Calculated properties

compound, symmetry, functional, remark, me* [m₀]
CsInC2S6, R-3, TASK, doubtful, 0.79